Calculations on Li interstitial at the (111) intrinsic stacking fault in cubic AlP (F-43m, #216) (charge state +1, relative to its most stable bulk site on the lower-energy side of the polar fault) with r2SCAN (VASP) (remark: not checked against measurements; uncertain by about 0.005 eV from the potential step across the fault) yield an E_site (1.5 Å from the fault midplane toward the anion face, neighbors: 3 P + 3 Al) of 0.134 eV, a site energy E_site for a position adjacent to 1 P and 1 Al, offset 1.7 Å from the middle of the fault toward the cation-polar face of 0.816 eV, a site energy E_site for a position adjacent to 3 P and 3 Al, offset 1.7 Å from the middle of the fault toward the cation-polar face of 0.100 eV, a site energy at 4.3 Å from the fault center toward the anion face, next to 4 P of 0.058 eV, a site energy E_site for a position adjacent to 4 Al and 6 P, offset 4.3 Å from the middle of the fault toward the cation-polar face of 0.414 eV and a site energy at 5.1 Å from the fault center toward the cation face, next to 4 P of -0.001 eV.
Calculations on a foreign Sb atom on the (100) crystal face of cubic Cu (Fm-3m, #225) (one Sb solute per 7.6 Å of ledge, unreconstructed vicinal (9 -1 1) face with ledges along [011] and terraces 11.4 Å across, energy zero taken as Sb embedded mid-terrace in the top layer, replacing one Cu) with r2SCAN+rVV10 on rescaled PBEsol geometries (remark: not checked against measurements) yield a site energy E_site of an impurity substituting for a host Cu atom in the step-edge row of -0.24 eV, an E_site (solute replacing top-layer Cu at the step foot) of 0.65 eV, a site energy of the solute adsorbed at the step, with a bulk reservoir for the extra copper atom of -0.05 eV and a site energy as a terrace adatom (extra Cu atom referenced to the bulk) of 0.25 eV.
With HSE06 on r2SCAN geometries (VASP), we obtain for (0001) intrinsic stacking fault of type I2 with an Na interstitial in hexagonal CdSe (P63mc, #186) (charge state +1, relative to its most stable bulk site on the lower-energy side of the polar fault) (remark: not checked against measurements; uncertain by about 0.01 eV from the potential step across the fault) an E_site (2.2 Å from the fault midplane toward the anion face, neighbors: 4 Cd + 6 Se) of 0.274 eV and an E_site (5.5 Å from the fault midplane toward the anion face, neighbors: 6 Se + 3 Cd) of -0.001 eV.